First-principles data

r²SCAN+rVV10 gives BiFeO3 (space group P4mm) a strong-absorption onset (α = 10 μm⁻¹) of 2.435 eV, an optical reflectance for 589 nm light of 26.03 %, an optical constant n at 589 nm of 3.082, an extinction coefficient at 589 nm of 0.068, an optical constant n at 193 nm of 2.078 and an extinction coefficient at 193 nm of 1.653. Measurements on BiFeO3 (rhombohedral perovskite, R3c) find a refractive index of 2.6 (at 445 nm, 298 K, approximate peak value, sol-gel film on Si, trace Bi2Fe4O9, spectroscopic ellipsometry).

v2-sregTM gives Ge3Bi2Te6 (space group R3m, #160) (pressure: 0.5 GPa) (remark: doubtful: the average over energy may be far from the value at the Fermi level itself, and can even change the other way) a D(E) averaged from about 0.4 eV below to about 0.4 eV above E_F of 0.253 states/eV per atom.

r²SCAN gives Rh6PdPt intermetallic (space group Cmmm, #65) an E_f of 0.02 eV per atom.

GGA-PBEsol predicts that RuIn3 intermetallic (space group P4_2/mnm, #136) (biaxially strained by +1% in the (110) plane) has a V/N of 22.4 Å³/atom.

HSE predicts that GaBr2I (space group P63/mmc) has a calculated band-gap energy of 1.77 eV.

DFT-LDA gives TaNb3As2P2 (space group C2, #5) (under biaxial strain of +4.5% in the (001) plane, other dimensions fixed) a calculated band-gap energy of 0.00 eV.

GGA-PBEsol gives Sn4Zn2S3Se3 (space group C2/m, #12) (using the Pb4Zn2S3Se3 cell parameters) a D(E) averaged from about 0.4 eV below to about 0.4 eV above E_F of 0.131 states/eV per atom.

GGA-PBEsol gives Nb2PtNiCu2Al2 (space group P-4m2, #115) a lowest zone-center optical phonon frequency (negative if imaginary) of 35.22 cm^-1.

GGA-PBEsol gives VPd6In intermetallic (space group P4/mmm, #123) an E_f of -0.39 eV per atom.

r²SCAN gives ruthenium nickel platinum silicide (Ru2NiPtSi2) (space group P4/mmm, #123) a C33 of 379.7 GPa, a C44 of 109.0 GPa, a Hill-averaged Poisson ratio of 0.316, a longitudinal sound velocity v_l (polycrystalline) of 5.810 km s⁻¹, a transverse acoustic velocity v_T in polycrystalline form of 3.013 km s⁻¹ and an elastic-constant Debye temperature T_D of 430.3 K.

mBJ gives Sr2AuAsO6 (space group C2/m, #12) (biaxially strained by +1.5% in the (010) plane) an electron band mass of 2.75 m_e.

r²SCAN+rVV10 gives C2H4N2NiS4 (space group P2_1/c, #14) (remark: doubtful) a harmonic mean of the directional hole effective masses of 6.897 m_e.

GGA-PBEsol predicts that tungsten molybdenum chromium nitride (W2Mo2CrN5) (space group P3m1, #156) (ordered P3m1 structure with 14% unlike-atom pairs) has an E_f of -0.45 eV per atom.

r²SCAN+rVV10+SOC gives HfZr3Pb2As2 (space group P-3m1) (P-3m1 order with 17% unlike pairs) a D(E) averaged from about 0.4 eV below to about 0.4 eV above E_F of 0.662 states/eV per atom.

PET-MAD-S 1.6 (machine-learned potential) gives copper mercury lead sulfide (Cu2HgPbS4) (space group I-42m, #121) a V/N of 22.2 Å³/atom.

PBEsol0 gives Mg3Zn3Se5Te (space group P3m1) a calculated smallest direct gap of 2.340 eV.